Calculated properties

[LAK on r2SCAN geometries] amorphous In-Ga-Zn oxide (In:Ga:Zn = 3:2:1), In atom (bonded to 6 O and 1 H; to 6 O without the defect; 2.43 Å from the defect) at an O vacancy holding two H (charge 0; as two H on metals; the missing O was bonded to 2 In and 1 Ga; nearest metals Ga at 2.0 Å, In at 2.0 Å, In at 2.2 Å, Ga at 3.2 Å and Ga at 3.4 Å) (remark: such values missed their lab check, which had only other elements; a learned potential made the glass): ¹¹⁵In quadrupole coupling C_Q (eQV_zz/h) = -273 MHz
[PBE0-D3(BJ)//ωB97X-D3(BJ)] gas-phase reaction MoCl₂F₄ + HCl → MoCl₃F₃ + HF (remark: the same calculation in ωB97M-V missed its lab check on activation energies): enthalpy barrier at 298 K with respect to the free reactants on the singlet potential energy surface = 78.0 kJ mol⁻¹
[PBEsol + non-self-consistent spin-orbit coupling on rescaled r2SCAN geometries] RhSi in Pnma, free-standing 1.28 nm thick (001) film, 16 atomic layers, both faces Si-terminated and cut 0.93 Å above the next Rh layer, 300 K, current along [100] (remark: not checked against measurements): ballistic conductance per unit width G/W = 2.88 G₀/nm, ballistic conductance per unit cross-sectional area = 0.175 ×10¹⁵ S/m², ratio of ballistic conductance per cross-sectional area to that of the bulk = 1.49, conductivity relative to bulk at the same constant relaxation time = 1.56
[r2SCAN+rVV10//rev-vdW-DF2] CH₃CH₂OH adsorbed at Ir(111) with 2.5 nm⁻² of pre-adsorbed Me-amd, 1.61 nm² cell, Me-amd: N,N'-dimethylacetamidinate (remark: the same calculation in rev-vdW-DF2 missed its lab check on clean surfaces; the clean surface's cell may differ in width; it binds differently on the clean surface): weakening of adsorption relative to the clean surface (positive if weaker) = 0.11 eV
[HSE06-D3(BJ)//r2SCAN+rVV10] amorphous Ta₂O₅ with a surface OH density of 4.7 nm⁻², etch step *Ta + *OH + HI(g) → *Ta-I + H2O(g) (HI turning OH into H2O), initial Ta coordination: O at 1.86, O at 1.90, O at 1.93, O at 1.97, O at 2.16, O at 2.17 Å, lateral cell area 1.27 nm² (remark: not checked against measurements; a better way to the gas may need less; a higher saddle may lie on the way; one patch of a glass that a learned potential made; the saddle covers only a later part of the step; the surface is metastable, as it has a lower form): effective activation energy Ea,eff (largest rise from any state to any subsequent state, desorption included) = 0.51 eV
[PBEsol (partly with r2SCAN force constants) + T-matrix] magnesia, Be_{Mg}, neutral, Be relaxed off-center (remark: not checked against measurements): lowest phonon scattering resonance frequency (sharp or broad) from phase-shift analysis = 6.5 THz
[DD-RSH-CAM] ordered In₀.₅Al₀.₅P in No. 115, Siᵢ (remark: a lower state may be missing; the guest may have taken a host atom's site; a charge may not be stable; this method missed its lab check): q_max (stable charge states) = 4 e
[rev-vdW-DF2] α-cristobalite SiO₂(101) slab bearing 4.9 single silanols (≡Si-OH) per square nanometer of surface, band of the antisymmetric Si-O stretch of O bonded to two Si (one mode per cell) at the reacting site before the step O-SiMe3* + BCl3 → O-BCl2* + SiMe3Cl (earlier: SiMe3(NMe2) binds at O-H and loses NMe2 as HNMe2), cell covering 1.6 square nanometres (remark: not checked against measurements): IR intensity per cell with the field normal to the surface = 380 km/mol
[r2SCAN+rVV10] wurtzite-type AlN with iron substituted on 25% of the cation sites, unstressed single-domain crystal, disorder represented by a single Al₃₆Fe₁₂N₄₈ quasirandom cell (remark: not checked against measurements; the gap is narrow, which makes responses unsure; an electronic state is unsure): elastic stiffness constant C11 = 361 GPa, elastic stiffness constant C12 = 145 GPa, elastic stiffness constant C13 = 123 GPa, elastic stiffness constant C33 = 340 GPa, elastic stiffness constant C44 = 102 GPa
[HSE] Si dangling bond (three O back bonds) near the interface of SiO₂ with the polar faces of 4H-SiC, 4.6 Å into the amorphous SiO2 from interface 1, the Si face, (0001), of 4H-SiC against SiO2, total charge +1, reaction: Si-H → bare Si + H on a nearby anion (remark: one path at one site in one model; the products have a lower arrangement; this method missed its lab check): reverse barrier = 0.65 eV
[optB88-vdW//rev-vdW-DF2] surface step HI* + O* → OH* + I* over Si-terminated Mo₅Si₃(110) (remark: not checked against measurements): ΔrE for separately adsorbed species = -1.31 eV
[r2SCAN+rVV10] single Re atom on free-standing monolayer 1H-WS₂ with a V_WS3 vacancy complex (one W and three neighbouring S, cut from the upper face) (remark: not checked against measurements; the atom falls into the opening, which then holds it; leaving the opening costs more): Eb(top→bottom) through the sheet, referenced to the landing site = 0.00 eV, energy barrier for penetration through the sheet from below, measured from the landing site = 0.00 eV
[rev-vdW-DF2] hydroxylated m-ZrO₂(1̄11) (4.5 μ-OH per nm²), band of the Zr-O stretch of O bonded to Hf and Zr (mixed with the symmetric Hf-O stretch of O bonded to Hf and Zr; the higher in wavenumber of 2 such; one mode per cell) at the reacting site after the step O-H* + O-HfCl3* → (O)2HfCl2* + HCl (earlier: HfCl4 binds at O-H and loses Cl as HCl), cell covering 1.3 square nanometres (remark: the product may have lower forms): average length of the stretching bonds = 1.949 Å
[r2SCAN ΔSCF on HSE06 geometries] HfO₂/SiO₂ on Si₀.₇₅Ge₀.₂₅(001) pseudomorphically strained to Si, added Br atom (bonded to 1 Si at 2.25 Å; 0.5 Å into the amorphous SiO2 from the Si0.75Ge0.25/SiO2 interface at the channel's upper face) at a Si dangling bond (backed by one Ge, one O and one Si) with added Br (charge 0; 0.2 Å into the Si0.75Ge0.25 from the Si0.75Ge0.25/SiO2 interface at the channel's upper face) in a stack (remark: atoms' shifts narrowly missed their lab check; one small model of the interface; the alloy is an ordered stand-in): Br 3d5/2 BE referenced to the Si₀.₇₅Ge₀.₂₅ VBM (calibrated to a single experimental peak) = 69.08 eV
[HSE06 on r2SCAN geometries] a-In-Ga-O (cation ratio In:Ga = 1:5), In atom (neighbours O at 2.03, 2.07, 2.08, 2.14 and 2.32 Å; nearest metal Ga at 2.99 Å; 2.76 Å from the defect) at interstitial H (charge +1; as a hydroxyl; nearest metals Ga at 2.5 Å, Ga at 2.6 Å, In at 2.8 Å, Ga at 2.8 Å and In at 2.9 Å) (remark: such values missed their lab check, which had only other elements; a learned potential made the glass; the sign means little, as η is near 1): ¹¹⁵In quadrupole coupling C_Q (eQV_zz/h) = 279 MHz, asymmetry parameter of the nuclear quadrupole interaction = 0.90
[HISS] a regular Si-Si bond with added OH near the interface of nitrided SiO2 on Si(001), 1.2 Å into the Si from interface 1 (remark: one site in one model; a lower structure may be missing; not checked against measurements): E_pass with O₂ and H₂ molecules, EF at midgap of Si, negative means exothermic = -3.29 eV, passivation energy with H₂O, releasing 1/2 H₂ (negative if exothermic, Fermi level at Si midgap) = -0.53 eV
[r2SCAN with a full core hole] a-InGaZnO (In:Ga:Zn = 1:3:2), O atom (of a hydroxyl; neighbours Zn at 2.03 Å (which has 4 O), In at 2.22 Å (5 O), Ga at 2.27 Å (5 O); H at 0.975 Å; 0.98 Å from the defect) at interstitial H (charge +1; as a hydroxyl; nearest metals Zn at 2.2 Å, Zn at 2.4 Å, In at 2.6 Å, Zn at 2.6 Å and Ga at 2.9 Å), spectrum broadened by 1 eV, photon energies calibrated using the experimental ZnO peak (remark: not checked against measurements; a learned potential made the glass): peak absorption cross section at the oxygen K edge (1st peak out of 2) = 1.06 Mb, maximum cross-section σ_max of O K-edge absorption peak 2 of 2 = 1.13 Mb
[r2SCAN-D4/SMD//B3LYP-D4] Ge–O bond cleavage of the Ge(GeH₃)₃–OGeH₃ cluster (native GeOx model) by HF₂⁻ in water, 3 additional explicit H₂O, etchant at 1 mol L⁻¹, associative reaction path (remark: this method missed its lab check; the change with temperature is unreliable): log10(k_Eyring/s⁻¹) per bond at 80 °C with 1 mol/L etchant = 1.8
[RPBE//rev-vdW-DF2] reaction Al(CH3CH(CH2)CH3)2(iPr-amd)* → Al(CH3CH(CH2)CH3)(iPr-amd)* + CH3CH(CH2)CH3* on Al/Cu-terminated θ-CuAl2(101), iPr-amd: N,N'-diisopropylacetamidinate (remark: the reactant is unbound in this method, so this means little): activation energy (Ea) relative to the adsorbed reactant state = 0.47 eV
[r2SCAN on HSE06 geometries] α-aluminum oxide in No. 167, Hf_{Al}-V_{O} complex, charge -1, spin 1, about C1 symmetry, nucleus: Al with 5 O at 1.83 to 2.07 Å, 2.65 Å from the atom with the most spin, mean of 2 alike (remark: the ground state is unsure; the isotropic part lacks core polarization): isotropic component of the aluminum-27 hyperfine interaction = 150 MHz, b(²⁷Al) = (A∥ − A_iso)/2 = 8.76 MHz
[HSE] 4H-silicon carbide, P_{C}-V_{C} complex, one C(h) and one C(k) site, total magnetic moment 1 μB in charge state +2 and 0 μB in charge state +1, metastable configuration for charge +2: transition level ε(+1/+2) measured from the VBM = 0.96 eV, transition level ε(+1/+2) measured down from the CBM = 2.18 eV
[PBEsol on HSE06 geometries] aluminum nitride, Si_{Al}-V_{N} complex, charge -3, spin 1/2, about Cs symmetry, nucleus: Al with 4 N at 1.81 to 1.93 Å, 3.24 Å from the atom with the most spin, mean of 2 alike (remark: the isotropic part lacks core polarization): isotropic component of the aluminum-27 hyperfine interaction = -4.02 MHz, b(²⁷Al) = (A∥ − A_iso)/2 = 0.25 MHz
[optB88-vdW//rev-vdW-DF2] NH₃* + Cl* → NH₂* + HCl* on Mo(321) predosed to 7.2 Cl per nm², 1.11 nm² of surface per periodic cell (remark: not checked against measurements): ΔrE for separately adsorbed species = 1.31 eV
[TASK on r2SCAN geometries] heavily lead-doped 4H-SiC (P6_3mc) with 1.56% carbon-site substitution (7.6×10²⁰ cm⁻³), charge-neutral periodic doping, hexagonal site bonded to 4 silicon atoms, cell fixed to the undoped r2SCAN lattice, dopant site symmetry 3m, no spin-orbit interaction (remark: not checked against measurements; another form is close in energy, and other methods may prefer it): doped-to-undoped conduction band velocity ratio at the filling level for one electron per dopant, corrected for supercell band folding = 0.98, retained spectral weight (unfolded conduction band, at the level for 1 electron/dopant) = 93 %, relative Pb weight in conduction-band states at the one-electron-per-dopant filling level = 3.0 %, projected weight of the undoped conduction band on the atom to be replaced, at the level one electron per dopant would reach = 0.3 %